amorphous InGaZnO4, H atom (neighbours Zn at 1.71 Å (which has 4 O), Ga at 1.80 Å (4 O); nearest O at 2.43 and 2.44 Å) at interstitial H (charge -1; as H on metal; nearest metals Zn at 1.7 Å, Ga at 1.8 Å, Zn at 2.7 Å, Ga at 2.9 Å and Zn at 3.0 Å) | LAK on r²SCAN geometries (remark: such values missed their lab check, which had only other elements; a learned potential made the glass; usually not the lowest form at this charge; the sign means little, as η is near 1) | electric quadrupole coupling constant C_Q of the ²H nucleus: 0.038 MHz | η (EFG): 0.89
freestanding HfO2 membrane with (011) faces and 8 cation layers, derived from the polar oIII polymorph (Pca2_1), polar axis along c, 3 H2O adsorbed on each surface and 1 H⁺ transferred from the positive to the negative surface per 37 Å² cell | r²SCAN+rVV10 (remark: not checked against measurements) | cation-plane spacing d(1–2), numbered inwards from the face at the positive end of the polarisation: 1.666 Å | cation-plane spacing d(2–3), numbered inwards from the face at the positive end of the polarisation: 1.828 Å | cation-plane spacing d(3–4), numbered inwards from the face at the positive end of the polarisation: 1.758 Å | cation-plane spacing d(4–5), numbered inwards from the face at the positive end of the polarisation: 1.786 Å | cation-plane spacing d(5–6), numbered inwards from the face at the positive end of the polarisation: 1.769 Å | cation-plane spacing d(6–7), numbered inwards from the face at the positive end of the polarisation: 1.801 Å
clean (0001) face of Al2O3 in the alpha phase, Cl atom (bonded to Si, and to Al of the surface; one of 2 alike) of intact adsorbed SiH2Cl2, coverage = 0.73/nm2 | HSE06 ΔSCF on r²SCAN+rVV10 geometries (remark: its lab check passed, but had no case like this; at best metastable, as a reacted form is lower) | Cl 2p3/2 core-electron binding energy (CEBE) from the adsorbate-free substrate's vacuum level on a scale anchored to one measured line: 206.62 eV
OH-terminated amorphous SiO2 (4.1 OH nm⁻²), reaction O-H* + MoOCl4 → O-MoOCl3* + HCl at a full inhibitor layer of (dimethylamino)trimethylsilane (bound by SiMe3(NMe2) + H* → SiC3H9* + C2H7N; 2.8 per nm²), 1.45 nm² supercell, gas pressure 10 Pa | transition-state theory on HSE06-D3(BJ)//r²SCAN+rVV10 (remark: not checked against measurements; one patch of a glass that a learned potential made; the slab has a lower form; with estimated vibrations) | Arrhenius activation energy of the surface reaction starting from the adsorbed state at 400 °C: 2.29 eV | common logarithm of the forward reaction rate coefficient (per second, from the adsorbed state) at 400 °C: -5.4 | log10 of the reverse rate constant in s⁻¹ at 400 °C: 2.4 | log10 of the reaction probability per surface collision at 400 °C: -18.3
H-transfer step from adsorbed Mo(CH2CHCHCH2)2 to the Mo(110) surface, Mo(CH2CHCHCH2)2* → Mo(CH2CHCHCH2)(CH2CHCHCH)* + H* | rev-vdW-DF2 (remark: the barrier may be far too high, as the path may not begin at the reactant's lowest pose) | transition-state C–H bond length for the bond being broken: 1.58 Å | abs(ν_imag) at the TS, rigid slab: 1104 cm^-1 | q_ads(TS), net Bader charge: -1.98 e | ZPE difference between transition state and initial state: -0.11 eV
wurtzite Al0.67Sc0.33N with oxygen substituted on 6.25% of anion sites and a compensating cation-vacancy concentration of 2.08% of cation sites, cell and ions relaxed to zero stress, single Al31Sc16N45O3 SQS cell | DFT-LDA (remark: the same calculation in r2SCAN+rVV10 missed its lab check) | ε∞ perpendicular to c: 5.22 | εzz^∞ (z ∥ c): 5.45
dissociation of adsorbed Al(CH3)Cl into adsorbed AlCl and CH3 on the Al-terminated Al3Ta(110) surface | RPBE//rev-vdW-DF2 (remark: the saddle has no imaginary mode on a rigid slab) | reaction barrier measured from the adsorbed reactant: 0.64 eV
isolated slab of 4 cation layers cut parallel to the (001) plane of β-Ga2O3 (space group C2/m), indices defined for lattice constants 12.2, 3.0, 5.8 Å, nothing adsorbed | r²SCAN+rVV10 (remark: not checked against measurements; it may have no barrier to the lower form; only metastable) | tensile surface stress along the 3.04 Å in-plane lattice vector (compression negative): 1.62 N/m | in-plane surface stress normal to the 3.04 Å lattice vector (positive = tensile): 1.25 N/m | absolute in-plane shear surface stress parallel to the 3.04 Å cell edge: 0.26 N/m